Cd2Mg4S2Te3Se [Cm] was studied in HSE, where its ΔH_f equals -1.0 eV/atom.

A two-dimensional structure of PbSnSe2 was studied in LDA (remark: doubtful: it includes the strain energy of another functional's geometry), where its ΔH_f equals -0.2 eV/atom.

Within LDA, FeRuN4 [P21212, orthorhombic] (2 + 2 superlattice) is found to have a ΔH_f of -0.2 eV/atom.

VRu2Zn [Fm-3m, cubic] was studied in TM (remark: doubtful: it includes the strain energy of another functional's geometry), where its ΔH_f equals -0.2 eV/atom.

Within HSE, Ca4Pt4ZnCd [Pmmn] (2 + 2 superlattice) is found to have a ΔH_f of -0.9 eV/atom.

VAgAu [C2/m, monoclinic] (2 + 2 superlattice) was studied in r²SCAN, where its ΔH_f equals 0.2 eV/atom.

SrNi2Ge [R-3m, rhombohedral] was studied in rev-vdW-DF2 (remark: doubtful: it includes the strain energy of another functional's geometry), where its ΔH_f equals -0.4 eV/atom.

Hf3Zr3Ru4Ir2 [P4/mmm, tetragonal] (1 + 1 superlattice) was studied in WC (remark: doubtful: it includes the strain energy of another functional's geometry), where its ΔH_f equals -0.7 eV/atom.